PtPdSi₂ (No. 11) was studied in MACE-MPA-0 (machine-learned potential), where its mean atomic volume equals 15.0 Å3/atom.

Within WC, PtSbSe (No. 156) is found to have a density of states within about 0.2 eV of the Fermi energy of 0.457 states/eV per atom and a ⟨v_F⟩ of 7.087 10⁵ m/s.